Ca3 Mg1 N1 (Pm-3m, no. 221) | GGA-PBEsol | density of states within about 0.2 eV of the Fermi energy: 0.711 states/eV per atom | arithmetic mean of the Voigt and Reuss shear moduli: 30.34 GPa | Hill-averaged Young's modulus: 74.40 GPa | second-order elastic constant C11: 81.19 GPa | second-order elastic constant C12: 27.27 GPa | second-order elastic constant C44: 32.84 GPa
Cs4 H1 I1 Te1 (I4mm, no. 107) | GGA-PBEsol | arithmetic mean of the Voigt and Reuss shear moduli: 5.12 GPa | Hill-averaged Young's modulus: 13.29 GPa | second-order elastic constant C11: 18.43 GPa | second-order elastic constant C12: 3.82 GPa | second-order elastic constant C13: 8.88 GPa | second-order elastic constant C33: 20.13 GPa
Bi4 Sb2 Se3 (P-3m1, no. 164), on the lattice of Bi4As2Se3 | HSE06+D3 | lowest optical phonon frequency at Γ (imaginary shown as negative): 23.55 1/cm
Be2 Se3 Zn1 (Cc, no. 9), +2.4% biaxial strain in the (001) plane | GGA-PBEsol | lowest optical phonon frequency at Γ (imaginary shown as negative): 73.96 1/cm | direction-averaged optical dielectric constant: 6.523 | static refractive index n(0) averaged over directions: 2.554
Ba3SrAsBiO (Imm2) | WC (remark: doubtful: it includes the strain energy of another functional's geometry) | energy of mixing ΔE_mix (reference states: Sr4AsBiO and Ba4AsBiO, both in space group I4mm): -12.31 meV per atom
Bi1 In1 Te2 (R3m, no. 160) | MACE-MPA-0 (machine-learned potential) | V/N: 36 Å³/atom
As1 Mg2 P2 Sb1 Si2 (P1, no. 1) | GGA-PBEsol | polycrystalline longitudinal sound velocity: 5.491 km/s | transverse elastic wave velocity in the polycrystal: 2.838 km/s | Debye temperature ΘD from the average sound velocity: 331.1 K
Zn3Al5 (Cmmm) | HISS+SOC | V/N: 16 Å³/atom
Mo1 Ni2 Ru1 (I-4m2, no. 119) | MACE-MPA-0 (machine-learned potential) (remark: without LO-TO splitting) | highest-frequency Γ mode without LO–TO splitting: 203 1/cm
BaCaAu2P2 (P-3m1), on the lattice of BaCaAg2P2 | M05 | calculated direct band gap: 1.006 eV
Al1 H6 Na1 Sr1 (F-43m, no. 216) | r2SCAN meta-GGA | calculated direct band gap: 3.182 eV
Cs2 Mg2 S4 Sr1 (C2/m, no. 12), +0.8% biaxial strain in the (001) plane | MACE-MPA-0+D3(BJ) (machine-learned potential) | lowest optical phonon frequency at Γ (imaginary shown as negative): 40.03 1/cm
Co1 Mo1 Pb1 Rh5 (Pmmm, no. 47) | GGA-PBEsol | V/N: 14 Å³/atom
Al1 Co1 Cu1 Ti1 (Pmmm, no. 47) | PET-OMat-S (machine-learned potential) | V/N: 13 Å³/atom
Al1 Pd1 (Pmmn, no. 59), on the lattice of NiAl | DFT-LDA | density of states within about 0.2 eV of the Fermi energy: 0.378 states/eV per atom | mean carrier speed at the Fermi energy: 7.377 10⁵ m/s
Pt2 Ta1 (Cmcm, no. 63), +3% shear strain between [001] and [100] | r2SCAN meta-GGA | average nearest-neighbor distance: 2.712 Å | shortest Pt–X distance (X in the first shell): 2.712 Å | longest Pt–X distance (X = first-shell neighbor): 3.191 Å
Al2 N3 Sc1 (I-4m2, no. 119) | TPSS | calculated direct band gap: 2.404 eV
Mo1 S4 W1 (P-6m2, no. 187), +4.5% biaxial strain in the (0001) plane, other dimensions held | r²SCAN+D3(BJ) | total energy per atom referenced to zero strain: 62.67 meV per atom | ⟨σ∥⟩ (tension positive): 11.59 GPa
Mg1 S1 Se1 Zn1 (Pmm2, no. 25) | mBEEF | V/N: 23 Å³/atom
Cs1 I6 Sr1 Tl1 (P312, no. 149) | r2SCAN meta-GGA (remark: without LO-TO splitting) | highest-frequency Γ mode without LO–TO splitting: 130 1/cm
Ga3 Ge1 Ir4 (P4/mmm, no. 123) | HSE06 hybrid DFT | density of states within about 0.2 eV of the Fermi energy: 0.247 states/eV per atom
Ca1 Pd1 Te1 (P-6m2, no. 187) | GGA-PBEsol | ρ0λ averaged over transport directions: 43.32 10⁻¹⁶ Ω m² | in-plane ρ0 × λ (⊥ c): 50.14 10⁻¹⁶ Ω m² | bulk resistivity × MFP, c direction: 34.06 10⁻¹⁶ Ω m² | Voigt-Reuss-Hill Poisson ratio ν_VRH: 0.346 | polycrystalline longitudinal sound velocity: 3.883 km/s | transverse elastic wave velocity in the polycrystal: 1.883 km/s
Cs2SiH6 (Fm-3m) | PET-OMAD-S (machine-learned potential) | V/N: 16 Å³/atom
CaSiSeO6 (P312) | GGA-PBEsol | electron band mass: 0.64 m0